DFT results

When a Si dangling bond (backed by three C) with added SH near the interface of SiO2 on the polar faces of 4H-SiC (model 3) (0.7 Å into the 4H-SiC from interface 1, the Si face, (0001), of 4H-SiC against SiO2) is calculated with HISS (remark: one site in one model; shallow levels aren't counted; a lower structure may be missing; its depth differs with its charge), the most stable charge state from the VBM to the CBM of 4H-SiC is 0.00 e.